* amorphous Hf0.81Si0.1Zr0.09Ox: r2SCAN+rVV10 (remark: a learned potential made the glass) κ_min (Cahill-Pohl, 300 K) 0.95 W/(m·K), high-temperature k_min from the Cahill model 1.1 W/(m·K), compressional wave velocity 4.94 km/s, shear wave speed 2.58 km/s
* amorphous Se0.61S0.34Sb0.05: r2SCAN+rVV10 (remark: a learned potential made the glass; its conductivities tend to be high) κ_min (Cahill-Pohl, 300 K) 0.25 W/(m·K), high-temperature k_min from the Cahill model 0.25 W/(m·K), compressional wave velocity 2.13 km/s, shear wave speed 1.12 km/s
* amorphous SnInOx (Sn:In = 62:38): r2SCAN+rVV10 (remark: a learned potential made the glass) κ_min (Cahill-Pohl, 300 K) 0.93 W/(m·K), high-temperature k_min from the Cahill model 1.0 W/(m·K), compressional wave velocity 5.08 km/s, shear wave speed 2.58 km/s
* amorphous silicon aluminum oxynitride (Si0.64Al0.36O0.642N0.785): r2SCAN+rVV10 (remark: a learned potential made the glass) κ_min (Cahill-Pohl, 300 K) 1.5 W/(m·K), high-temperature k_min from the Cahill model 2.0 W/(m·K), compressional wave velocity 8.64 km/s, shear wave speed 4.94 km/s
* amorphous Ga0.29In0.29Sn0.29Zn0.13O1.58: r2SCAN+rVV10 (remark: a learned potential made the glass) κ_min (Cahill-Pohl, 300 K) 0.96 W/(m·K), high-temperature k_min from the Cahill model 1.1 W/(m·K), compressional wave velocity 5.20 km/s, shear wave speed 2.63 km/s
* amorphous Ge32Te68: r2SCAN+rVV10 (remark: a learned potential made the glass; its conductivities tend to be high) κ_min (Cahill-Pohl, 300 K) 0.25 W/(m·K), high-temperature k_min from the Cahill model 0.26 W/(m·K), compressional wave velocity 2.29 km/s, shear wave speed 1.25 km/s
* amorphous Se-Si (10 at.% Si, balance Se): r2SCAN+rVV10 (remark: a learned potential made the glass; its conductivities tend to be high) κ_min (Cahill-Pohl, 300 K) 0.23 W/(m·K), high-temperature k_min from the Cahill model 0.24 W/(m·K), compressional wave velocity 2.03 km/s, shear wave speed 1.08 km/s
* amorphous Hf0.58La0.23Ta0.19O1.98: r2SCAN+rVV10 (remark: a learned potential made the glass) κ_min (Cahill-Pohl, 300 K) 0.81 W/(m·K), high-temperature k_min from the Cahill model 0.88 W/(m·K), compressional wave velocity 4.37 km/s, shear wave speed 2.27 km/s
* amorphous As0.31Se0.29Te0.23Ge0.17: r2SCAN+rVV10 (remark: a learned potential made the glass; its conductivities tend to be high) κ_min (Cahill-Pohl, 300 K) 0.26 W/(m·K), high-temperature k_min from the Cahill model 0.27 W/(m·K), compressional wave velocity 2.26 km/s, shear wave speed 1.22 km/s
* amorphous In41Sn23Zn22W14 oxide: r2SCAN+rVV10 (remark: a learned potential made the glass) κ_min (Cahill-Pohl, 300 K) 0.86 W/(m·K), high-temperature k_min from the Cahill model 0.94 W/(m·K), compressional wave velocity 4.60 km/s, shear wave speed 2.36 km/s
* amorphous Ge0.34S0.3Te0.23Sb0.13: r2SCAN+rVV10 (remark: a learned potential made the glass; its conductivities tend to be high) κ_min (Cahill-Pohl, 300 K) 0.34 W/(m·K), high-temperature k_min from the Cahill model 0.35 W/(m·K), compressional wave velocity 2.75 km/s, shear wave speed 1.53 km/s
* amorphous Hf61La39 oxynitride with 39% N: r2SCAN+rVV10 (remark: a learned potential made the glass) κ_min (Cahill-Pohl, 300 K) 0.76 W/(m·K), high-temperature k_min from the Cahill model 0.82 W/(m·K), compressional wave velocity 4.37 km/s, shear wave speed 2.26 km/s